DFT results

Formula & Case & Method & Remark & Piezoelectric constant e31 [C/m²] & Piezoelectric constant e32 [C/m²] & Piezoelectric constant e15 [C/m²] & Piezoelectric constant e24 [C/m²] \\
\hline
polar o-Hf₀.₅Zr₀.₅O₂ with 6.25% of the cations replaced by Ag and 4.69% of the O sites left vacant as compensation & cell and ions relaxed to zero stress, single Hf₁₅Zr₁₅Ag₂O₆₁ SQS cell, single-domain state, 1 along the long axis, 3 along P measured from the fluorite phase & DFT-HSE06 & not checked against measurements & 0.51 & -1.37 & 0.26 & 0.79 \\